Calculated properties

PBEsol ΔSCF on r²SCAN+rVV10 geometries predicts that a surface Ir atom (bonded to 9 Ir, and to Cl and W of the adsorbate; 1.2 Å below the adsorbate-free surface's top heavy atom) beside reacted WOCl4 (split into Cl3OW (on Ir and O) and Cl (on Ir)) on Ir(111), with a quarter layer of O in fcc hollows (2×2) (coverage 0.98 per nm²) (remark: its lab check passed, but had no case like this; other products may be lower) has an EB(Ir 4f7/2) (EF = 0, calibrated to one experimental line) of 60.47 eV and an Ir 4f7/2 binding energy shift relative to the substrate peak of -0.34 eV.